HSE predicts that a Ba dopant on a Sr site in La2O6SnSr (R-3) (1-in-4 replacement) (remark: doubtful: it includes the strain energy of another functional's geometry) has a substitutional energy of 0.88 eV. HSE predicts that Pt substituting for Zn in wurtzite ZnS (P63mc) (1 in 18) has a substitutional energy of 3.12 eV. GAM gives Bi substituting for Sn (9-fold site) in Ba3In2Sn3 (P21/m) (1 in 12) (remark: doubtful: it includes the strain energy of another functional's geometry) a substitutional energy of -0.31 eV. SevenNet-0+D3(BJ) (machine-learned potential) predicts that a B dopant on a Si site in chromium silicon tritelluride (CrSiTe3) (R-3) (1-in-6 replacement) has a substitutional energy of 0.56 eV. PET-MAD-S 1.6 (machine-learned potential) predicts that a Ge dopant on an Al site in Al2Ru (I4/mmm) (1-in-32 replacement) has a substitutional energy of 1.09 eV. r²SCAN gives S substituting for O in Ba2LaTaO6 (R-3) (1 in 18) a substitutional energy of 2.70 eV. HSE gives Br substituting for B (6-fold site) in Ru2B3 (P63/mmc) (1 in 24) a substitutional energy of 7.81 eV. HSE gives As substituting for O (3-fold site) in Ba3WO6 (C2/m) (1 in 24) (remark: doubtful: it includes the strain energy of another functional's geometry) a substitutional energy of 5.07 eV. r²SCAN gives a Ta dopant on a Ru site in Al3Ru2 (I4/mmm) (1-in-10 replacement) a substitutional energy of 1.91 eV. GGA-PBEsol predicts that a Li dopant on an Ag site in AgAl6 (R-3m) (1-in-4 replacement) has a substitutional energy of -0.32 eV. PET-OMAD-S (machine-learned potential) predicts that an Al dopant on a Si site (5-fold site) in AuCu4La2Si3 (C222) (1-in-9 replacement) has a substitutional energy of 0.72 eV. PET-MAD-S 1.6 (machine-learned potential) predicts that a Zr dopant on a Sc site in B6Sc2Ti (P-31m) (1-in-12 replacement) has a substitutional energy of -0.37 eV.